Calculated properties

Crystal & Space group & Functional & Remark & Formation energy [eV/atom] & expt. \\
\hline
TiSn2S4Se2 & C2/m & PET-OMAD-S (machine-learned potential) & doubtful: it includes the strain energy of another functional's geometry & -0.64 & - \\
TaWSi2C4 & P3m1 & RPA@r²SCAN & - & 0.10 & - \\
La2ScAlO6 & P-6m2 & HSE06 & - & -3.06 & - \\
Sb2Te3 & R-3c & r2SCAN & - & -0.02 & Sb2Te3 (rhombohedral, R-3m): formation enthalpy = -56.5 kJ/mol (298 K) \\
Al3B3N3P2As & P1 & r2SCAN & - & -0.50 & - \\
SrAl2SnO6 & P-3m1 & r²SCAN+D3(BJ) & - & -2.66 & - \\
In2ScAlO6 & C2/m & PBEsol & - & -2.39 & - \\
Pd4Ag2ZnCd & P4/mmm & LDA & - & -0.28 & - \\
POBr3 & Aem2 & MS1 & doubtful: it includes the strain energy of another functional's geometry & -0.83 & POBr3 (Pnma): formation enthalpy = -458.6 kJ/mol, or -0.9506 eV/atom (298.15 K) \\
SrSO3 & P21/m & TPSS & - & -2.17 & SrSO3 (phase not stated): formation enthalpy = -1177 kJ/mol (298 K) \\
Li2SnGeSe4 & Cm & r2SCAN & - & -0.79 & - \\
Fe2PdAlC & P4/mmm & HSE06 & doubtful & -0.01 & - \\